Crystal	Symmetry	Case	Method	Surface energy [J/m2]
chalcopyrite SnMgAs2	-	(211) facet	r2SCAN meta-GGA	0.74
rhombohedral InKO2	No. 166	(10-14) facet	r2SCAN+rVV10	0.75
orthorhombic TaTiSi	No. 70	(012) facet	r2SCAN meta-GGA	2.53
orthorhombic POBr3	No. 62	(100) facet	r2SCAN+rVV10	0.18
cubic HfRaO3	No. 221	(210) facet	r2SCAN meta-GGA	1.46
hexagonal Sn11GaMn12Zr2	No. 187	(10-11) facet	r2SCAN meta-GGA	1.02
triclinic Al2BaGeS6	No. 1	(1-10) facet	r2SCAN meta-GGA	0.52
tetragonal Al3Ru2Mn	No. 123	(001) facet	r2SCAN meta-GGA	1.62
rhombohedral Cd2Fe3	No. 166	(0001) facet	r2SCAN meta-GGA	0.96
monoclinic BeTa2Si	No. 11	(012) facet	r2SCAN meta-GGA	2.73
rhombohedral Co3FeZr2	No. 166	(12-32) facet	r2SCAN meta-GGA	2.35
trigonal CuCo2Ge2	No. 156	(11-20) facet	r2SCAN meta-GGA	1.34